First-principles data

Crystal, System, Functional, Remark, Result
bare Mo(110), "reaction Mo(CO)6 → Mo(CO)5* + CO* at a full inhibitor layer of butanoic acid (bound by nPrCOOH → C4H7O* + O* + ½ H2; 3.9 per nm²), less one molecule per cell,, 1.54 nm² cell, gas at 10 Pa", transition-state theory on optB88-vdW//r2SCAN+rVV10, "not checked against measurements; a higher saddle may lie on the way; from a constrained structure, not a true saddle; the product can fall back, so it assumes a further step that takes 1 s; with estimated vibrations", "log10 of the net rate per site in s⁻¹ at 150 °C, for this reaction in the absence of competing ones -1.5; log10 of the net rate per site in s⁻¹ at 250 °C, for this reaction in the absence of competing ones -4.1; log10 of the net rate per site in s⁻¹ at 350 °C, for this reaction in the absence of competing ones -5.9"
amorphous SiO2 with 4.1 OH per 100 Å² of surface, "reaction [C2H3O2]* + MoO2Cl2 → Cl* + [C2H3O2]MoO2Cl at a full inhibitor layer of acetic acid (bound by AcOH + OH* → C2H3O2* + H2O; 3.4 per nm²), less one molecule per cell,, 1.45 nm² slab cell, gas phase at 10 Pa", transition-state theory on r2SCAN+rVV10, not checked against measurements; one patch of a glass that a learned potential made; the slab has a lower form; with estimated vibrations, "log10 of the net rate per site in s⁻¹ at 250 °C, for this reaction in the absence of competing ones -7.3; log10 of the net rate per site in s⁻¹ at 400 °C, for this reaction in the absence of competing ones -5.8; log10 of the net rate per site in s⁻¹ at 550 °C, for this reaction in the absence of competing ones -4.8"